First-principles data

hexagonal lanthanum sesquioxide (P-3m1), vacancy–Al defect pair (V_La–Al_La), lowest-energy structure taken separately for each charge by r2SCAN (remark: not checked against measurements) -> lowest principal value of the elastic dipole (positive if it expands the crystal) (charge -3, Fermi level at the valence band top) -7.9 eV, middle principal value of the elastic dipole (positive if it expands the crystal) (charge -3, Fermi level at the valence band top) -2.4 eV, highest principal value of the elastic dipole (positive if it expands the crystal) (charge -3, Fermi level at the valence band top) -0.2 eV
methylated amorphous SiO2 as a model for SiOCH, with 2.8 Si–CH3 nm⁻² and 1.4 OH nm⁻², GeH4 adsorbed, simulation cell cross-section 1.45 nm² by r²SCAN+rVV10 (remark: one patch of a glass that a learned potential made; the slab may have a lower form) -> change in the cell's dipole moment on adsorption (positive if its positive end points outward) -0.06 e Å, zero-point correction to the adsorption energy 0.03 eV, harmonic entropy of adsorption (250 °C, 1 bar) -108 J/(mol K)
amorphous HfO2 with 6.7×10¹⁴ OH/cm², (ethylcyclopentadienyl)(pyrrolyl)ruthenium adsorbed, simulation cell cross-section 1.19 nm² by transition-state theory on rev-vdW-DF2//r²SCAN+rVV10 (remark: not checked against measurements; one patch of a glass that a learned potential made) -> Arrhenius activation energy of molecular desorption (250 °C) 1.49 eV, log10 of the rate constant of molecular desorption in s⁻¹ (150 °C) 0.9, log10 of the rate constant of molecular desorption in s⁻¹ (250 °C) 4.3, log10 of the rate constant of molecular desorption in s⁻¹ (350 °C) 6.6, log10 of the rate constant of molecular desorption in s⁻¹ (450 °C) 8.2
OH-terminated a-WO3 (4.1 OH/nm²) as a model for tungsten native oxide, reaction O-[C3H9Si]* + MoO2Cl2 → O-MoOCl2(O[C3H9Si])* at a full inhibitor layer of (dimethylamino)trimethylsilane (bound by SiMe3(NMe2) + H* → SiC3H9* + C2H7N; 2.7 per nm²), lateral cell area 1.46 nm², under 10 Pa of gas by transition-state theory on optB88-vdW//r²SCAN+rVV10 (remark: not checked against measurements; one patch of a glass that a learned potential made; the product can fall back, so it assumes a further step that takes 1 s; with estimated vibrations) -> log10 of the net rate per site in s⁻¹, ignoring competing reactions (250 °C) -13.8, log10 of the net rate per site in s⁻¹, ignoring competing reactions (400 °C) -12.7, log10 of the net rate per site in s⁻¹, ignoring competing reactions (550 °C) -12.9
rhombohedral yttrium oxide fluoride (R-3m), interstitial Ru atom (Ru_i), at the chemical-potential limit giving the lowest formation energy, Δμ(Ru) = 0 eV (elemental reference) by r²SCAN with HSE06 band edges (remark: a lower state may be missing; not checked against measurements) -> formation energy with Fermi level at valence band top (charge +2) -1.77 eV, formation energy with Fermi level at valence band top (charge +1) 2.17 eV, formation energy with Fermi level at valence band top (charge 0) 6.76 eV, formation energy with Fermi level at valence band top (charge -1) 12.53 eV, formation energy with Fermi level at valence band top (charge -2) 17.80 eV, formation energy with Fermi level in mid gap 4.87 eV
clean Si(100)-p(2×2) with buckled dimers, N atom (bonded to 2 H and N) of intact adsorbed N2H4, 0.85 nm⁻² coverage by PBEsol ΔSCF on r²SCAN+rVV10 geometries (remark: at best metastable, as a reacted form is lower; less sure, as electrons probably drifted into a level that the hole pulls down) -> core-level N 1s binding energy (from the vacuum level of the adsorbate-free surface, calibrated to one measured line) 405.29 eV
Hacac* → acac* + H* on the Mo(321) surface, Hacac: acetylacetone (enol), acac: acetylacetonate by r²SCAN+rVV10//rev-vdW-DF2 (remark: not checked against measurements) -> reaction energy (each species adsorbed separately) -1.37 eV
amorphous Al2O3 with 7.2×10¹⁴ OH/cm², reaction [C4H9O3P]H* + MoF6 → [C4H9O3P]MoF5* + HF at a full inhibitor layer of butylphosphonic acid (bound by BuPO3H2 + OH* → PC4H10O3* + H2O; 5.4 per nm²), lateral cell area 1.11 nm², under 10 Pa of gas by transition-state theory on HSE06-D3(BJ)//r²SCAN+rVV10 (remark: not checked against measurements; one patch of a glass that a learned potential made; the reference layer relaxed to a lower form; the slab has a lower form; with estimated vibrations) -> log10 of the net rate per site in s⁻¹, ignoring competing reactions (250 °C) -14.4, log10 of the net rate per site in s⁻¹, ignoring competing reactions (400 °C) -11.3, log10 of the net rate per site in s⁻¹, ignoring competing reactions (550 °C) -9.3
amorphous In-Ga-Zn oxide (In:Ga:Zn = 2:1:1), O atom (bonded to 2 In and 1 Zn; to 3 In and 1 Ga without the defect; 1.69 Å from the defect) at an O vacancy holding two H (charge +2; as one H on metal and a hydroxyl; the missing O was bonded to 1 In, 1 Ga and 1 Zn; nearest metals Ga at 1.8 Å, Zn at 2.1 Å, In at 2.1 Å, Ga at 3.0 Å and Zn at 3.6 Å) by r2SCAN (remark: not checked against measurements; a learned potential made the glass; includes a lasting rearrangement of the glass; without the cell's charged background, about 0.2 eV higher per unit of positive charge; with the core hole its sign may differ) -> initial-state O 1s binding-energy shift (relative to its element's mean in the defect-free film) 0.19 eV, initial-state O 1s binding-energy shift (relative to the same atom without the defect) -0.04 eV
WN (Pm-3m), Co migration by the interstitial mechanism by r2SCAN -> Bader charge of Co (at the transition state) 0.47 e, magnetic moment of Co (at the transition state) 1.57 μB, relaxation volume (at the transition state) 10.0 Å³, shortest Co-N distance (at the transition state) 2.00 Å, shortest Co-W distance (at the transition state) 2.50 Å
shorted metal/AlN/metal structure ((0001)-oriented wurtzite film, Zr(0001) electrodes), 8 cation planes thick, hcp Zr strained to fit the film, single domain, planes counted from the interface that the polarization points away from by r²SCAN+rVV10 (remark: not checked against measurements; an electrode reconstructed; an interface reacted) -> mean cation Bader charge in cation plane 1 0.17 e, mean cation Bader charge in cation plane 2 2.40 e, mean cation Bader charge in cation plane 3 2.40 e, mean cation Bader charge in cation plane 4 2.40 e, mean cation Bader charge in cation plane 5 2.40 e, mean cation Bader charge in cation plane 6 2.40 e
wurtzite polymorph of ZnO with S substituting for 4.17 of every 100 anions, no applied stress or strain, Zn48O46S2 cell, mono-domain by HSE06 (remark: not checked against measurements) -> elastic constant C11 206 GPa, elastic constant C12 116 GPa, elastic constant C13 101 GPa, elastic constant C33 215 GPa, elastic constant C44 42 GPa
decomposition of chemisorbed or physisorbed CHNH to surface-bound CNH and H on Si/Ti-terminated Ti5Si3(0001) by rev-vdW-DF2 (remark: this method missed its lab check; the program warned about an electronic state; the barrier may be too low, as DFT didn't follow the whole path) -> activation barrier from the adsorbed reactant 1.10 eV
COS adsorbate on a hydroxylated monoclinic ZrO2(-111) surface with a bridging OH coverage of 4.5 per nm², associative (non-dissociative) adsorption at 0.75 nm⁻² by ωB97M-V//r²SCAN+rVV10 (remark: not checked against measurements; a bond of the surface opens) -> adsorption energy (negative if bound) -1.24 eV
amorphous Si2N2O (1.7 NH2/nm², 3.4 OH/nm², 3.4 NH/nm²), reaction AsH3 → AsH2* + H* (with the H going to the surface's N or O, opening one of the surface's Si-N bonds), simulation cell cross-section 1.18 nm² by r²SCAN+rVV10 (remark: this method missed its lab check on barriers; its edge-sharing tetrahedra may be unusually reactive; one patch of a glass that a learned potential made; the slab has a lower form) -> activation barrier (from the adsorbed state) 1.76 eV, transition-state energy (relative to the separated reactants) 1.43 eV
amorphous ternary oxide containing gallium and zinc in a mole ratio of 5 to 1, O atom (bonded to 3 Ga; 3.67 Å from the defect) at interstitial H (charge +1; as a hydroxyl; nearest metals Ga at 2.4 Å, Ga at 2.6 Å, Ga at 2.6 Å, Ga at 2.8 Å and Ga at 3.4 Å) by r2SCAN (remark: not checked against measurements; a learned potential made the glass; includes a lasting rearrangement of the glass; without the cell's charged background, about 0.2 eV higher per unit of positive charge; with the core hole its sign may differ) -> initial-state O 1s binding-energy shift (relative to its element's mean in the defect-free film) 0.79 eV, initial-state O 1s binding-energy shift (relative to the same atom without the defect) -0.03 eV
MFM capacitor at 0 V (ferroelectric: tetragonal P4mm PbZr0.5Ti0.5O3 (001), both electrodes: Pt (001)), 17 cation planes thick, ending in (Zr,Ti)O2, ordered alloy, fcc Pt strained to fit the film, abrupt single-domain model by PBEsol on r²SCAN+rVV10 geometries (remark: the same calculation in HSE06 missed its lab check) -> electron barrier (interface that the polarization points away from) 1.22 eV, electron barrier (interface that the polarization points toward) 0.82 eV, hole barrier (interface that the polarization points away from) 1.18 eV, hole barrier (interface that the polarization points toward) 1.58 eV
the reaction Ru(EtCp)2(g) + 5/2 CH3OH(g) → Ru(s) + 7 C2H4(g) + 5/2 CO(g) by optB88-vdW//rev-vdW-DF2 (remark: this method missed its lab check, putting depositions too far uphill) -> electronic reaction energy 5.80 eV, reaction free energy with each gas at 1 bar (200 °C) 0.42 eV, reaction free energy with each gas at 1 bar (300 °C) -0.57 eV, reaction free energy with each gas at 1 bar (400 °C) -1.54 eV
substitutional N at the O site in an amorphous HfO2 stack between TaN(001) electrodes, site coordinated to 3 Hf and 1 Ta, 2.1 Å from the electrode's surface plane at interface 1, 8.0×10¹³ cm⁻² by HSE06 (remark: one site in one model; not checked against measurements) -> formation energy at the electrode's Fermi level (against N2 molecules and O2 molecules) 2.37 eV
antiparallel bilayer of WSe2 in AbA BaB stacking, stacking order: bottom → top, anions: uppercase by LDA (remark: not checked against measurements) -> interlayer spacing between the facing atomic planes 3.064 Å, interlayer shear mode of rigid layers 17.8 cm-1, interlayer breathing mode of rigid layers 27.7 cm-1
the gas-phase oxidative addition RhCl(CO)2 + SiH2Cl2 → RhH(SiHCl2)Cl(CO)2 by collision-limit rate theory on r²SCAN-D4//ωB97X-D3(BJ) (remark: the same calculation in ωB97M-V missed its lab check on rates; no saddle was found, and the real rate may be far lower; may be far slower at low pressure) -> log10 of an upper bound on the rate constant in cm³ molecule⁻¹ s⁻¹ (100 °C, high-pressure limit) -9.6, log10 of an upper bound on the rate constant in cm³ molecule⁻¹ s⁻¹ (200 °C, high-pressure limit) -9.5, log10 of an upper bound on the rate constant in cm³ molecule⁻¹ s⁻¹ (300 °C, high-pressure limit) -9.5, log10 of an upper bound on the rate constant in cm³ molecule⁻¹ s⁻¹ (400 °C, high-pressure limit) -9.5
ZrO2 in the monoclinic P21/c phase, Sc substituting on 3.12% of cation sites and Cl on 1.56% of anion sites, relaxed lattice parameters and positions (zero stress), one Zr31ScO63Cl SQS, no configurational averaging by LDA (remark: not checked against measurements) -> shortest edge of the pseudocubic cell 5.087 Å, middle edge of the pseudocubic cell 5.207 Å, longest edge of the pseudocubic cell 5.212 Å
copper dialuminide (I4/mcm), freestanding NW (wire axis ∥ [110], D = 0.62 nm), wire stoichiometry Al12Cu6, 18 atoms in the 1D unit cell, temperature 300 K, axial current flow by RPBE on rescaled r²SCAN geometries (remark: not checked against measurements; run without spin, though it may be magnetic) -> ballistic conductance 5.13 G₀, ballistic conductance per cross-sectional area 1.25 ×10¹⁵ S/m², ratio to the bulk's ballistic conductance per area 1.42, ratio to the bulk's conductivity (at the same constant relaxation time) 1.13
iron–rubidium neutral-atom pair in isolation, lowest-lying state found, classical elastic scattering, repulsive part of the interaction, vs. relative kinetic energy by scalar-relativistic r²SCAN (remark: not checked against measurements) -> momentum-transfer cross section (at 100 eV) 3.79 Å², momentum-transfer cross section (at 300 eV) 2.38 Å², momentum-transfer cross section (at 1000 eV) 1.31 Å², momentum-transfer cross section (at 3000 eV) 0.663 Å²
gas-phase electron-impact dissociative ionization ZnClBr + e⁻ → Cl⁺ + ZnBr + 2e⁻ by B2GP-PLYP-D3(BJ)//ωB97X-D3(BJ) (remark: not checked against measurements) -> thermochemical threshold energy at 0 K 17.16 eV
amorphous In-Ga-Zn oxide (In:Ga:Zn = 3:1:2), O atom (bonded to 2 In and 2 Zn; 3.36 Å from the defect) at an O vacancy holding one H (charge -1; as H on metal; the missing O was bonded to 1 In, 1 Ga and 2 Zn; nearest metals Zn at 1.9 Å, Ga at 1.9 Å, Zn at 2.4 Å, In at 3.2 Å and Ga at 3.4 Å) by HSE06 on r²SCAN geometries (remark: such values missed their lab check; a learned potential made the glass; it may ionize in a larger cell; metals trap two of the electrons, and in HSE06 such forms are almost never as stable as charge +1) -> quadrupole coupling C_Q of ¹⁷O -1.71 MHz
gaseous Hf(SiH3)(OMe)3, name: trimethoxo(silyl)hafnium by ωB97M-V//ωB97X-D3(BJ) (remark: the ion is at best metastable) -> Hf 5d share of the extra electron's orbital in the relaxed anion 54 %, Hf 6s share of the extra electron's orbital in the relaxed anion 21 %, H 1s share of the extra electron's orbital in the relaxed anion 5 %, share of the extra electron's orbital in the relaxed anion that lies outside the free atoms' occupied shells 11 %, root-mean-square radius of the extra electron's orbital in the relaxed anion 2.1 Å
Mn substituting for Ni at the Σ3 (112)[1-10] symmetric tilt grain boundary in CsCl-type NiAl, solute coverage of 1.24 nm⁻² by r²SCAN + Landauer transport (remark: this method missed its lab check on pure metals' clean boundaries; what a magnetic solute adds depends strongly on the functional; may not be converged) -> specific resistance of one spin channel alone (spin up) 0.588 fΩ m², specific resistance of one spin channel alone (spin down) 1.21 fΩ m²
cleavage of the InHCl–F bond in gas-phase InHFCl by CCSD(T)//ωB97X-D3(BJ) (remark: not checked against measurements) -> bond dissociation energy at 0 K 4.84 eV
CaZn5 (P6/mmm) by LAK (remark: not checked against measurements) -> Fermi surface area summed over both spins 25.2 Å⁻², mean Fermi velocity 9.85 ×10⁵ m/s, density of states at the Fermi level 0.299 states/(eV atom)
clean TiN(100) versus NH2/NH-terminated amorphous Si3N4 (4.3 and 4.3 nm⁻², respectively), initial uptake of Si2Cl6 with no inhibitor, gas-phase precursor at a pressure of 10 Pa by transition-state theory on rev-vdW-DF2//r²SCAN+rVV10 (no better than guessing on published processes) (remark: this method missed its lab check on sticking probabilities; first steps on ideal surfaces, not a film's selectivity; one patch of a glass that a learned potential made; the slab has a lower form; this approach missed its lab check on selectivity; uptake on TiN(100) may be too high) -> log10 of the uptake rate on TiN(100) over that on Si3N4 (250 °C) 2.5, log10 of the uptake rate on TiN(100) over that on Si3N4 (400 °C) 3.4, log10 of the uptake rate on TiN(100) over that on Si3N4 (550 °C) 3.1
an O vacancy in amorphous Ga-Zn oxide (Ga:Zn = 2:1), 168-atom sample no. 7 by HSE06 + transition-state theory with r²SCAN prefactors (remark: a learned potential made the glass; not checked against measurements; corrected for the glass's own relaxation) -> activation energy of the defect's diffusivity (charge +2, 100 to 400 °C) 1.74 eV, log10 of the diffusivity's Arrhenius prefactor in cm²/s (charge +2, 100 to 400 °C) -1.5